Computed values

With GW (G0W0@PBE), we obtain for K3AuO (Pm-3m) a calculated bandgap of 0.83 eV.